Computed values

Ag<sub>4</sub>PdSr (space group No. 187), -3% biaxial strain in the (10-10) plane by r2SCAN => density of states within about 0.2 eV of the Fermi energy 0.269 states/eV per atom, E<sub>strain</sub> 17.20 meV/atom, mean in-plane normal stress in the tension-positive convention -4.356 GPa
Ta<sub>2</sub>WV<sub>2</sub> (space group No. 166), on the lattice of V2WMo2 by vdW-DF-cx => density of states within about 0.2 eV of the Fermi energy 1.173 states/eV per atom
TiGe<sub>2</sub> (space group No. 180) by HSE06 => density of states within about 0.2 eV of the Fermi energy 0.346 states/eV per atom
Zn3CdSSe3 (space group R3m) by r²SCAN+SOC (remark: doubtful) => density of states within about 0.2 eV of the Fermi energy 0.199 states/eV per atom
MnInAl2 (space group I4/mmm) by LDA => density of states within about 0.2 eV of the Fermi energy 0.560 states/eV per atom, mean carrier speed at the Fermi energy 3.883 10⁵ m/s, spin polarization near the Fermi level 22.60 %, max. atomic spin moment m<sub>s</sub> 2.548 μ_B
Ru<sub>2</sub>MnV (space group No. 123) by r²SCAN-L => density of states within about 0.2 eV of the Fermi energy 0.601 states/eV per atom, mean carrier speed at the Fermi energy 3.583 10⁵ m/s, spin polarization near the Fermi level 34.71 %, max. atomic spin moment m<sub>s</sub> 3.320 μ_B
RhHf<sub>2</sub>Mg (space group No. 99), at 6 GPa by HSE06 => density of states within about 0.2 eV of the Fermi energy 0.363 states/eV per atom, mean carrier speed at the Fermi energy 4.790 10⁵ m/s
B19 WIr (space group Pmma) by rVV10 => density of states within about 0.2 eV of the Fermi energy 0.652 states/eV per atom, mean carrier speed at the Fermi energy 5.541 10⁵ m/s
Nb2GaC (space group R-3m) by optB86b-vdW => density of states within about 0.2 eV of the Fermi energy 0.450 states/eV per atom, mean carrier speed at the Fermi energy 4.789 10⁵ m/s
InHgAt<sub>4</sub> (space group No. 82) by r2SCAN => density of states within about 0.2 eV of the Fermi energy 0.495 states/eV per atom
CuSiSO2 (space group Pmc21), at 4 GPa by PBEsol => density of states within about 0.2 eV of the Fermi energy 0.286 states/eV per atom, spin polarization near the Fermi level -70.77 %, max. atomic spin moment m<sub>s</sub> 0.254 μ_B
Cu<sub>2</sub>CaAs<sub>2</sub> (space group No. 164) by r2SCAN => density of states within about 0.2 eV of the Fermi energy 0.701 states/eV per atom